First-principles data

optB88-vdW//rev-vdW-DF2 gives the reaction cyclo[C(CH2CH3)(SiCl)CHCHCHCH]* → (EtCp)* + SiCl* on Ni/Si-terminated NiSi(010) (axes b < a < c) (remark: not checked against measurements) a ΔE_rxn (species adsorbed separately) of -0.45 eV.
HSE gives a boron–nitrogen divacancy in c-BN (lowest-energy configuration for each charge state) (remark: it may have changed its form; not checked against measurements) a defect level (-1/-2) above Ev with -2% biaxial strain in the (001) plane, in the energetically preferred orientation of 2.919 eV.
unimolecular rate theory on r2SCAN-D4//PBE0-D3(BJ) gives gaseous Al(CH3)ClF (10 Pa in N2 diluent (100 Pa)) (remark: the same calculation in ωB97M-V missed its lab check on main-group rates) a log10 of the upper limit to the total single-step unimolecular decomposition rate in s⁻¹ at 100 °C of -28.0, a log10 of the upper limit to the total single-step unimolecular decomposition rate in s⁻¹ at 200 °C of -18.5, a log10 of the upper limit to the total single-step unimolecular decomposition rate in s⁻¹ at 300 °C of -12.5, a log10 of the upper limit to the total single-step unimolecular decomposition rate in s⁻¹ at 400 °C of -8.4 and a minimum possible temperature for the overall single-step unimolecular decomposition rate to reach 0.01 s⁻¹ of 680 °C.
ωB97M-V//r2SCAN+rVV10 gives SiMeCl3 adsorbed on fluorinated monoclinic HfO2(-111), with 18.3 F per nm² (coverage 0.76 per nm², intact) (remark: not checked against measurements; the surface is metastable, as it has a lower form) a binding energy to the surface (negative if bound) of -0.57 eV.
r2SCAN+rVV10 gives the reaction BuSH → SBu* + H* (by S-H scission, with the H going to the surface's O; BuSH = butanethiol) on (2×1)-O/Mo(110) with 1/2 ML of O at 3-fold sites (simulation cell cross-section 1.12 nm²) a dTS(H–O) of the bond formed in the reaction of 1.40 Å, a S–H separation at the saddle point for the bond that breaks of 1.52 Å and a lower limit of the transition-state imaginary frequency of 905 1/cm.
r²SCAN gives an O atom (bonded to 3 Ga; 3.80 Å from the defect) at interstitial H (charge -1; as a hydroxyl; nearest metals Ga at 2.4 Å, Ga at 2.4 Å, Ga at 2.5 Å, Ga at 2.8 Å and Ga at 3.2 Å) in amorphous Ga2O3 (remark: such values missed their lab check; a learned potential made the glass; metals trap two of the electrons, and in HSE06 such forms are almost never as stable as charge +1; includes a lasting rearrangement of the glass) a ¹⁷O quadrupole coupling C_Q (eQV_zz/h) of 5.33 MHz and an EFG asymmetry parameter η of 0.02.
unimolecular rate theory on PBE0-D3(BJ) predicts that gaseous AlBrI2 (10 Pa in N2 diluent (100 Pa)) (remark: the same calculation in ωB97M-V missed its lab check on main-group rates) has a log10 of the upper limit to the total single-step unimolecular decomposition rate in s⁻¹ at 100 °C of -30.1, a log10 of the upper limit to the total single-step unimolecular decomposition rate in s⁻¹ at 200 °C of -21.2, a log10 of the upper limit to the total single-step unimolecular decomposition rate in s⁻¹ at 300 °C of -15.5 and a log10 of the upper limit to the total single-step unimolecular decomposition rate in s⁻¹ at 400 °C of -11.5.
a collision-limit estimate on ωB97M(2)//PBE0-D3(BJ) gives the gas-phase reaction Ru(iPr-amd)2 → Ru(iPr-amd) + iPr-amd (iPr-amd: N,N'-diisopropylacetamidinato) (remark: not checked against measurements; a ground state's spin is unsure) a log10 of the upper limit to the high-pressure-limit rate constant (s⁻¹) at 200 °C of -27.6, a log10 of the upper limit to the high-pressure-limit rate constant (s⁻¹) at 300 °C of -18.9 and a log10 of the upper limit to the high-pressure-limit rate constant (s⁻¹) at 400 °C of -12.8.